{"compound": "Pd₂Au₅Ag₂", "space_group": "C2/m", "method": "LDA", "DOS near EF (about ±0.4 eV) [states/eV per atom]": 0.326}
{"compound": "Mg3La3Au2In", "space_group": "P-62m", "system": "(10-10) surface, 19.6 Å film", "method": "HSE", "remark": "doubtful: it includes the strain energy of another functional's geometry", "γ_surf [J/m²]": 1.02}
{"compound": "SiO₂", "space_group": "Cmc2₁", "system": "hydrogen at the oxygen position (site 2 of 5), 1 out of 16", "method": "TM", "net magnetic moment of the simulation cell (spin only) [μ_B]": 1, "maximum local spin moment [μ_B]": 0.201}
{"compound": "Nb₃Mn₅Co₃Al", "space_group": "P3m1", "system": "neutral manganese vacancy (next to 3 Co and 3 Mn), supercell size: 36 atoms", "method": "r²SCAN", "DOS near EF (about ±0.4 eV) [states/eV per atom]": 1.135}
{"compound": "PtAuB₂", "space_group": "F222", "method": "r²SCAN", "remark": "doubtful: the cell and its end members may not have kept one structure", "ΔE_mix vs. I4/mmm PtB and I4/mmm AuB [meV per atom]": 69.84}
{"compound": "YFe₄As₂", "space_group": "P4₂/mnm", "system": "germanium at the arsenic position, 1 out of 8", "method": "r²SCAN", "energy of substitution [eV]": 0.57}
{"compound": "MnGeCl₄", "space_group": "C2/m", "method": "rVV10", "maximum local spin moment [μ_B]": 4.482}
{"compound": "Si2Se", "system": "sheet", "method": "HISS", "E_vac − E_VBM [eV]": 5.54}
{"compound": "Mg₄FeRh₅", "space_group": "P4/mmm", "system": "(101) facet, 12.0 Å thick layer", "method": "r²SCAN", "DOS near EF (about ±0.2 eV) [states/eV per atom]": 0.468, "maximum local spin moment [μ_B]": 3.472}
{"compound": "Cr₃As", "space_group": "Pm-3n", "system": "neutral carbon at an interstitial site, supercell size: 32 atoms, reference: pure elements", "method": "OFR2", "remark": "doubtful: it includes the strain energy of another functional's geometry", "defect formation energy [eV]": 3.86}
{"compound": "Mo₃N₂", "space_group": "R-3m", "system": "(10-11) facet, 9.8 Å thick layer", "method": "r2SCAN+rVV10", "γ_surf [J/m²]": 3.01}
{"compound": "SrMg₂Zn₉", "space_group": "C2/m", "method": "EV93", "DOS near EF (about ±0.4 eV) [states/eV per atom]": 0.291}
{"compound": "Pd₂Au₁₆In₉", "space_group": "I4mm", "system": "closely spaced impurity pair", "method": "r²SCAN", "DOS near EF (about ±0.4 eV) [states/eV per atom]": 0.310, "pair interaction energy (negative = attractive) [eV]": -0.013}
{"compound": "Y2OS2", "space_group": "P21/c", "system": "(001) surface, 13.4 Å film", "method": "LDA", "E_vac − E_VBM [eV]": 6.23}
{"compound": "SnZnSSe", "space_group": "R3m", "system": "isolated sheet, 1 ML", "method": "rev-vdW-DF2", "remark": "doubtful", "E_vac − E_VBM [eV]": 5.86}
{"compound": "CdAl₄P₄S", "space_group": "Cm", "method": "GGA-PBEsol", "orientationally averaged effective hole mass (harmonic average) [mₑ]": 0.403, "median ħω of optical transitions [eV]": 4.768}
{"compound": "MnFeCo₂Ni₄", "space_group": "P4mm", "system": "neutral iron-on-manganese antisite, supercell size: 32 atoms, reference: pure elements", "method": "SevenNet-l3i5 (machine-learned potential)", "defect formation energy [eV]": -0.02}
{"compound": "La₂W₂O₉", "space_group": "P-1", "system": "scandium at the lanthanum position (site 1 of 2), 1 out of 4", "method": "HSE", "a [Å]": 7.021, "cell parameter along the b axis [Å]": 7.444, "unit-cell edge length c [Å]": 7.277, "doped-site bond distance d_avg, averaged over the 9 nearest neighbours [Å]": 2.508, "relative change in mean atomic volume [%]": -1.186}
{"compound": "TaV₂Pt", "space_group": "Ama2", "method": "MACE-MPA-0 (machine-learned potential)", "compression modulus [GPa]": 224}
{"compound": "La₆As₂SbBi₂P", "space_group": "C2/m", "method": "BEEF-vdW", "DOS near EF (about ±0.4 eV) [states/eV per atom]": 0.222}
{"compound": "Sr₂Pd₅P₂", "space_group": "P4/mmm", "method": "SG4", "DOS near EF (about ±0.4 eV) [states/eV per atom]": 0.377}
{"compound": "Sr₂Pd₃CuZn₄", "space_group": "P-4m2", "method": "r2SCAN+D3(BJ)-ATM", "DOS near EF (about ±0.4 eV) [states/eV per atom]": 0.351}
{"compound": "Fe₁₃Si₂", "space_group": "C2/m", "system": "(100) facet, 11.3 Å thick layer", "method": "HSE", "remark": "doubtful: it includes the strain energy of another functional's geometry", "γ_surf [J/m²]": 2.05}
{"compound": "ZrFe₄Al₈", "space_group": "C2/m", "system": "neutral zirconium-on-aluminum antisite (14-fold site), supercell size: 26 atoms", "method": "GGA-PBEsol", "remark": "doubtful: it relaxed to a cell whose proportions differ from the given one's by over 8%", "DOS near EF (about ±0.4 eV) [states/eV per atom]": 0.573, "spin polarisation of the electronic states near the Fermi level [%]": -16.26, "net magnetic moment of the simulation cell (spin only) [μ_B]": 8.927, "maximum local spin moment [μ_B]": 1.317}